1. Ti2HfMoC4 (P2/m, No. 10): PBEsol (remark: doubtful: it includes the strain energy of another functional's geometry) formation energy -0.7 eV per atom
2. ordered Ga0.25Al0.75Te (I-42m, No. 121): MACE-MPA-0 (machine-learned potential) lowest optical phonon at the zone centre (negative if imaginary) -97.03 cm⁻¹